baddeleyite-type hafnium dioxide, niobium replacing hafnium neighboring interstitial hydrogen, N↑ − N↓ equivalent to 1 μB at q = +1 and 0 μB at q = 0, higher-lying local minimum at q = +1 by HSE06 (remark: a lower electronic state was found; the host also self-traps holes; such energies were too low in their lab check) -> photon energy of vertical emission on hole capture at charge 0, if radiative 0.70 eV
OH-terminated amorphous SiO2 (4.1 OH nm⁻²), reaction O-H* + O-InEt2* → (O)2InEt* + C2H6 (later ligand exchange; following O-H* + InEt3 → O-InEt2* + C2H6; the grafted In is bonded to one O and one OH of the surface), simulation cell of area 1.45 nm² by HSE06-D3(BJ)//r2SCAN+rVV10 with a ωB97M-V cluster correction (remark: r2SCAN+rVV10 missed its lab check on barriers; one patch of a glass that a learned potential made) -> barrier height ΔE‡ 1.41 eV, reverse barrier height measured from the adsorbed product state 1.63 eV